Simulation summary

Formula, Symmetry, Case, Functional, Remark, Result
VMnAl2, F-43m, -, HSE06, -, softest optical mode frequency at q = 0 (negative if unstable) 178.6 cm-1
NbVAu2, P4/mmm, -, PBEsol, -, mean atomic volume 16 Å^3/atom
HfTaMg2, P4/mmm, -, r²SCAN, -, ΔEf 0.3 eV/atom
In3SbP2As2, Amm2, -, HSE06, -, theoretical band gap 0.0 eV
Co2HfSi2, Fmmm, -, BLYP, -, mean atomic volume 14 Å^3/atom
SrLaAuSTe2, Cmcm, +0.8% (001) biaxial strain, PBEsol, doubtful, εs 19
V6Pd2CuAu, Amm2, -2% axial strain in the [001] direction, PBEsol, without LO-TO splitting, highest optical phonon frequency at Γ 318 cm-1
IrRu7, Fm-3m, -, LDA, -, electronic density of states near the Fermi level (within about 0.2 eV) 0.985 states/eV per atom
rubidium hexafluoroiridate(V) (RbIrF6), R-3m, -, PET-OMat-S (machine-learned potential), -, mean atomic volume 18 Å^3/atom
SnSi5, P3m1, -1.5% biaxial strain in the (0001) plane, HSE06, -, theoretical Eg^dir 1.241 eV; strain energy 6.507 meV atom⁻¹; mean in-plane stress (negative in compression) -3.151 GPa
gamma-titanium aluminide, -, "uniaxial ε_[001] = -3%, ε⊥ = 0", EAM (force field), -, softest optical mode frequency at q = 0 (negative if unstable) 308.4 cm-1
SrLaIr4, F-43m, -, r²SCAN, -, mean atomic volume 19 Å^3/atom